DFT results

## amorphous In-Ga-Zn oxide (In:Ga:Zn = 2:1:2), 14 non-hydroxyl O atoms (those within 4 Å of the defect) at interstitial H (charge +1; as a hydroxyl; nearest metals Zn at 2.5 Å, Zn at 2.6 Å, In at 2.8 Å, In at 2.8 Å and In at 3.2 Å)
DFT (r2SCAN) results
remark: not checked against measurements; a learned potential made the glass; includes a lasting rearrangement of the glass; without the cell's charged background, about 0.2 eV higher per unit of positive charge
mean initial-state ΔE<sub>B</sub>(O 1s) relative to the same atoms with no defect: 0.17 eV

## amorphous mixed oxide of indium, gallium and zinc in the atomic proportions 2:3:1, 102 O atoms, defect-free, quenched sample 4
DFT (r2SCAN) results
remark: not checked against measurements; a learned potential made the glass
initial-state contribution to the oxygen 1s binding-energy shift, averaged over the 8 sites bonded to 2 gallium and 1 zinc atoms and referenced to the average of all oxygen sites: -0.08 eV
initial-state O 1s core-electron binding energy (CEBE) relative to the mean of all O atoms, averaged across the 11 with bonds to 3 Ga: 0.08 eV
initial-state contribution to the oxygen 1s binding-energy shift, averaged over the 4 sites bonded to 1 gallium and 2 zinc atoms and referenced to the average of all oxygen sites: -0.37 eV
initial-state contribution to the oxygen 1s binding-energy shift, averaged over the 16 sites bonded to 2 indium and 1 gallium atoms and referenced to the average of all oxygen sites: -0.11 eV
initial-state contribution to the oxygen 1s binding-energy shift, averaged over the 4 sites bonded to 2 indium and 2 gallium atoms and referenced to the average of all oxygen sites: 0.30 eV
mean initial-state ΔE<sub>B</sub>(O 1s) of the 6 atoms bonded to 2 In, 1 Ga and 1 Zn (vs. mean of all O): -0.03 eV

## amorphous mixed oxide of indium, gallium and zinc in the atomic proportions 1:3:6, 8 non-hydroxyl O atoms (those within 4 Å of the defect) at interstitial H (charge -1; as a hydroxyl; nearest metals Zn at 2.2 Å, Zn at 2.4 Å, Ga at 2.4 Å, Zn at 2.7 Å and Zn at 2.8 Å)
DFT (r2SCAN) results
remark: not checked against measurements; a learned potential made the glass; metals trap two of the electrons, and in HSE06 such forms are almost never as stable as charge +1; includes a lasting rearrangement of the glass; without the cell's charged background, about 0.2 eV higher per unit of positive charge
mean initial-state ΔE<sub>B</sub>(O 1s) relative to the same atoms with no defect: -0.04 eV

## amorphous In-Ga oxide (In:Ga = 1:2), 13 non-hydroxyl O atoms (those within 4 Å of the defect) at interstitial H (charge +1; as a hydroxyl; nearest metals Ga at 2.4 Å, Ga at 2.5 Å, In at 2.6 Å, Ga at 2.9 Å and In at 3.3 Å)
DFT (r2SCAN) results
remark: not checked against measurements; a learned potential made the glass; includes a lasting rearrangement of the glass; without the cell's charged background, about 0.2 eV higher per unit of positive charge
mean initial-state ΔE<sub>B</sub>(O 1s) relative to the same atoms with no defect: -0.12 eV

## amorphous In-Ga-Zn oxide (In:Ga:Zn = 1:1:4), 17 O atoms (those within 4 Å of the defect) at an O vacancy with one H 2.9 Å away (charge -1; as H on metal; the missing O was bonded to 4 Zn; the metals nearest to the vacant site are Zn at 1.1 Å, Zn at 1.6 Å, Zn at 2.2 Å, Zn at 3.2 Å and Zn at 3.3 Å)
DFT (r2SCAN) results
remark: not checked against measurements; a learned potential made the glass; metals trap two of the electrons, and in HSE06 such forms are almost never as stable as charge +1; includes a lasting rearrangement of the glass; without the cell's charged background, about 0.2 eV higher per unit of positive charge
mean initial-state ΔE<sub>B</sub>(O 1s) relative to the same atoms with no defect: -0.03 eV

## amorphous ternary oxide containing indium and zinc in a mole ratio of 5 to 1, 17 O atoms (those within 4 Å of the defect) at an O vacancy holding one H (charge -1; as H on metal; the missing O was bonded to 4 In; nearest metals In at 1.9 Å, In at 2.0 Å, In at 2.3 Å, In at 2.9 Å and Zn at 3.7 Å)
DFT (r2SCAN) results
remark: not checked against measurements; a learned potential made the glass; it may ionize in a larger cell; metals trap two of the electrons, and in HSE06 such forms are almost never as stable as charge +1; without the cell's charged background, about 0.2 eV higher per unit of positive charge
mean initial-state ΔE<sub>B</sub>(O 1s) relative to the same atoms with no defect: -0.12 eV

## amorphous ternary oxide containing indium and gallium in a mole ratio of 3 to 1, 12 O atoms (those within 4 Å of the defect) at an O vacancy (charge +2; the missing O was bonded to 2 In and 2 Ga; nearest metals Ga at 2.0 Å, Ga at 2.1 Å, In at 2.6 Å, In at 2.7 Å and In at 3.6 Å)
DFT (r2SCAN) results
remark: not checked against measurements; a learned potential made the glass; without the cell's charged background, about 0.2 eV higher per unit of positive charge
mean initial-state ΔE<sub>B</sub>(O 1s) relative to the same atoms with no defect: 0.14 eV

## amorphous mixed oxide of indium, gallium and zinc in the atomic proportions 1:1:2, 12 non-hydroxyl O atoms (those within 4 Å of the defect) at interstitial H (charge +1; as a hydroxyl; nearest metals Ga at 2.5 Å, Zn at 2.6 Å, Ga at 2.7 Å, In at 2.7 Å and In at 2.8 Å)
DFT (r2SCAN) results
remark: not checked against measurements; a learned potential made the glass; includes a lasting rearrangement of the glass; without the cell's charged background, about 0.2 eV higher per unit of positive charge
mean initial-state ΔE<sub>B</sub>(O 1s) relative to the same atoms with no defect: 0.24 eV